At the band-to-band tunnelling in the simulated diode, from HSE06-matched PBE bands level, a 1.5 × 10¹⁶ cm⁻³ doped, 0.9 µm thick Ga2AsP layer shows a log10 tunneling leakage at breakdown of -19 A/cm².
According to VASP (mBJ), AlP with a thickness of 1 µm and a doping concentration of 1 × 10¹⁵ cm⁻³ (remark: an upper limit) has a log10 tunneling leakage at breakdown of -20 A/cm².
At the VASP (PBE) level, a 20 µm, 2×10¹⁵ cm⁻³ doped 2H-BP drift layer (remark: an upper limit) shows a log10 tunneling leakage at breakdown of -20 A/cm².
At the VASP (PBE) level, a 20 µm, 3.7×10¹⁵ cm⁻³ doped 2H-BN drift layer (remark: an upper limit) shows a log10 tunneling leakage at breakdown of -20 A/cm².